## bare (110) surface of rutile TiO2, recoil ejection of Ti from the surface, outward normal impulse on the titanium atom, bound to the surface via 5 oxygen neighbors and recessed 1.44 Å from the highest atom, recoil energy 27.24 eV, one trajectory in a 1.15 nm² cell at 0 K
r2SCAN molecular dynamics results
force on Ti at 47.13 fs (positive back toward the surface): 3.66 eV/Å
force on Ti at 57.1 fs (positive back toward the surface): 2.16 eV/Å
force on Ti at 70.62 fs (positive back toward the surface): 1.18 eV/Å
force on Ti at 85.46 fs (positive back toward the surface): 0.71 eV/Å

## initially bare TiN(100), then modified (N replaced by 3 Cl: 2.8 per nm²), recoil ejection of Ti from the surface, kick along the outward normal to the Ti atom, which has 1 Ti-N and 4 Ti-Cl bonds to the surface and lies 0.48 Å below the highest atom, 0.71 nm² cell at 0 K, one trajectory after a recoil of 9.7 eV
r2SCAN molecular dynamics results
force on Ti at 83.67 fs (positive back toward the surface): 0.93 eV/Å
force on Ti at 106.13 fs (positive back toward the surface): 0.31 eV/Å
force on Ti at 131.39 fs (positive back toward the surface): 0.31 eV/Å
force on Ti at 159.46 fs (positive back toward the surface): 0.28 eV/Å